First-principles data

Formula; Symmetry; Case; Functional; Result
fergusonite gadolinium niobate; -; -; DFT (r2SCAN); "interstitial lithium storage capacity 83 mAh/g; average Li insertion potential 0.19 V; strain ε_max after filling with Li 14.5 %"
tetragonal GdTe2O5Cl; I4/mmm; -; r²SCAN+rVV10; atomic volume 14.2 Å^3/atom
hexagonal calcium zinc silicide CaZnSi; P6_3/mmc; spin polarisation off; DFT (r2SCAN); atomic volume 21.0 Å^3/atom
triclinic (C3H3N3)2(I2); P-1; -; r²SCAN+D4; atomic volume 14.9 Å^3/atom
cubic cesium tantalum telluride Cs3TaTe4; I-43m; -; DFT (PBE); atomic volume 50.7 Å^3/atom
tetragonal Cs2KZrOF5; I4mm; -; DFT (r2SCAN); formation energy from the elements -3.39 eV atom⁻¹
hexagonal SrZn2 intermetallic; P6_3/mmc; -; DFT (r2SCAN); "theoretical density 5.44 g/cm³; E_hull (compound itself excluded from the hull) 48 meV atom⁻¹; cohesive energy 1.78 eV atom⁻¹; DOS(EF) 0.49 per eV per atom"
KSr2BiTe4; P4/mmm; -; DFT (r2SCAN); magnetic moment per atom 0.00 μ_B/atom